Computed values

compound; theory; result; measured
cubic BaZrO3; PBE+D3; electronic permittivity 4.86; electronic permittivity = 4
CdI2-type CoBr2; HSEsol; volume 25.5 Å³ per atom; -